DFT results

Task: estimate the r²SCAN + T-matrix and Boltzmann transport result for Er on Sn's site in rutile SnO2 (charge -1, no free-carrier scattering, 1e20 defects/cm³, averaged over directions) (remark: this method missed its lab check on dopants that give free carriers; the defect's scattering is probably a little low).
Answer: phonon thermal conductivity degradation (T = 300 K) 25 % and defect contribution to the thermal resistivity at 300 K 7.0 m K/kW

Task: estimate the DD-PBE0 on HSE06 geometries result for interstitial iridium (Irᵢ) in diamond cubic elemental silicon (Fd-3m, cubic) (q = 0, S = 1/2, approximate Cs symmetry).
Answer: total spin population on the Ir atoms 0.14 electrons and total spin population on the Si atoms 0.85 electrons

Task: estimate the RPBE result for interstitial O at the coincidence interface of Si-terminated CoSi2(111) with β-Si3N4(0001) (areal solute density 1/0.49 nm⁻², commensurate 4:1 surface cells, θ = 0°, ε(Si₃N₄) = -1.2%, -1.2%) (remark: the same calculation in r2SCAN missed its lab check; an idealized interface, with no sites tried inside the Si3N4; the fracture surfaces are metastable).
Answer: change in ideal work of separation per segregant atom, Rice-Wang thermodynamic model, segregant on the CoSi₂ fracture surface (negative if embrittling) 0.50 eV

Task: estimate the r²SCAN+rVV10 result for wurtzite-structure Al₀.₆₇Sc₀.₃₃N with 6.25% cation-site occupancy by germanium and 2.08% charge-compensating metal-site vacancies (relaxed lattice parameters and positions (zero stress), one Al₂₈Sc₁₆Ge₃N₄₈ SQS, no configurational averaging).
Answer: mean Born effective charge of Al, ⊥ c 2.65 e, mean Born dynamical charge of Al along [0001] or [001] (c axis) 2.75 e, mean Born effective charge of Sc, ⊥ c 3.03 e, mean Born dynamical charge of Sc along [0001] or [001] (c axis) 3.29 e, mean Born effective charge of Ge, ⊥ c 3.18 e and mean Born dynamical charge of Ge along [0001] or [001] (c axis) 3.39 e